{"compound": "GaSiS3", "space_group": "P-31m, no. 162", "system": "at 300 K", "method": "r²SCAN+rVV10", "median speed of heat-carrying phonons along the lowest-κ direction [km/s]": 2.3, "median relaxation time of heat-carrying phonons along the lowest-κ direction [ps]": 38}
{"compound": "Sn3Se2S2", "space_group": "C2/m, no. 12", "system": "holes", "method": "HSE06+SOC", "thermopower at 300 K for a doping level of 1e+18 cm⁻³ [μV K⁻¹]": 533, "thermopower at 300 K for a doping level of 1e+19 cm⁻³ [μV K⁻¹]": 336, "thermopower at 300 K for a doping level of 1e+20 cm⁻³ [μV K⁻¹]": 146, "thermopower at 300 K for a doping level of 1e+21 cm⁻³ [μV K⁻¹]": 31}